DFT results

1. Cu(111) with adsorbed Si3H8 and no other surface species or termination layer, molecularly adsorbed at 1.14 per nm²: rev-vdW-DF2 (remark: partly dissociated, with a bond stretched by over 18%) shortest bond from adsorbate Si to surface Cu 2.30 Å